Simulation summary

PBEsol run on LiCu2SbSe4 in I-42m, Pb replacing Sb (PbSb), 1 of 4 replaced finished: ΔE_sub = -0.02 eV
MACE-MPA-0 (machine-learned potential) run on MgCdIn4O8 in C2/m, Pb substituting for In (6-fold site), 1 in 8 finished: ΔE_sub = 2.05 eV
vdW-DF3-opt1 run on Sn2Ge2SSe7 in P1, In replacing Ge (InGe) (next to 6 Se), 1 of 4 replaced (remark: doubtful: it includes the strain energy of another functional's geometry) finished: ΔE_sub = -0.36 eV
r2SCAN run on tantalum diboride in P-3m1, Ni replacing Ta (NiTa), 1 of 18 replaced finished: ΔE_sub = 1.01 eV
HSE06 run on gamma′-Ni3Al in Pm-3m, Mn substituting for Al, 1 in 8 finished: ΔE_sub = 0.95 eV
PET-OMat-S (machine-learned potential) run on ordered Cd0.8Zn0.2S in I-4, As replacing S (AsS) (next to 4 Cd), 1 of 15 replaced finished: ΔE_sub = 2.03 eV
LDA run on Mg2Zn3S4Se in I-4m2, P substituting for S (next to 4 Zn), 1 in 12 (remark: doubtful: it includes the strain energy of another functional's geometry) finished: ΔE_sub = 2.90 eV
r2SCAN run on Cs2IrClBr5 in I4mm, Sb replacing Ir (SbIr), 1 of 4 replaced finished: ΔE_sub = -1.48 eV
PBEsol run on Sr2Pt4GaAl3 in C222, K substituting for Sr, 1 in 6 finished: ΔE_sub = 1.89 eV
vdW-DF-C09 run on Ta2MoN3 in P-6m2, C replacing N (CN) (next to 6 Ta), 1 of 12 replaced (remark: doubtful: it includes the strain energy of another functional's geometry) finished: ΔE_sub = 1.49 eV
HSE06 run on Sn4Si4C5Ge3 in P1, Al replacing Si (AlSi) (site 2 of 4), 1 of 8 replaced (remark: doubtful: it includes the strain energy of another functional's geometry) finished: ΔE_sub = -0.25 eV
r2SCAN+rVV10 run on ordered Sc0.5Al0.5N in P3m1, Ge replacing Al (GeAl) (site 1 of 2), 1 of 8 replaced (remark: doubtful: it includes the strain energy of another functional's geometry) finished: ΔE_sub = 4.24 eV
r2SCAN run on CoAlGe in P4/nmm, Si replacing Ge (SiGe), 1 of 8 replaced finished: ΔE_sub = -0.38 eV
SevenNet-0 (machine-learned potential) run on titanium(II) sulfide in P-6m2, I replacing S (IS), 1 of 27 replaced finished: ΔE_sub = 3.15 eV
HSE06 run on Sr2Pd4Zn3Al in P-4m2, In replacing Al (InAl), 1 of 4 replaced (remark: doubtful: it includes the strain energy of another functional's geometry) finished: ΔE_sub = 0.22 eV
PBEsol run on MgYGe in I4/mmm, Al replacing Ge (AlGe), 1 of 10 replaced finished: ΔE_sub = 1.52 eV
r2SCAN+rVV10 run on Ti4Co7Ge6 in Im-3m, Ir replacing Ge (IrGe), 1 of 12 replaced finished: ΔE_sub = 0.88 eV
MACE-MPA-0 (machine-learned potential) run on dinickel germanide in P63/mmc, Zr replacing Ni (ZrNi) (14-fold site), 1 of 24 replaced finished: ΔE_sub = -0.36 eV
HSE06 run on Y2NiGe6 in Pm, La replacing Y (LaY) (10-fold site), 1 of 8 replaced finished: ΔE_sub = 0.07 eV
HSE06 run on Co5Pt7 in Cm, Ni replacing Co (NiCo) (site 4 of 5), 1 of 15 replaced (remark: doubtful: it includes the strain energy of another functional's geometry) finished: ΔE_sub = 0.46 eV
r2SCAN+rVV10 run on Ta2SnO6 in C2/c, Cr replacing Ta (CrTa), 1 of 8 replaced (remark: doubtful: it includes the strain energy of another functional's geometry) finished: ΔE_sub = 4.91 eV
LDA run on cubic Laves phase NbCr2, Cd replacing Cr (CdCr), 1 of 16 replaced (remark: doubtful: it includes the strain energy of another functional's geometry) finished: ΔE_sub = 1.70 eV
PBEsol run on ilmenite-type LN in R-3, Er replacing Nb (ErNb), 1 of 8 replaced (remark: doubtful: the cells may differ in a second way, such as a distortion that only some of them made, so their differences needn't come from the stated change) finished: ΔE_sub = 3.51 eV
MACE-MPA-0 (machine-learned potential) run on Hf5Si3 in P63/mcm, Fe replacing Si (FeSi), 1 of 12 replaced finished: ΔE_sub = 2.00 eV